First-principles data

Q: What does r²SCAN give for BaSiO3 (R-3m) (-4.5% uniaxial strain along [1-100])?
A: The energy relative to the unstrained cell is 19.50 meV/atom and the uniaxial stress, positive in tension is -12.02 GPa.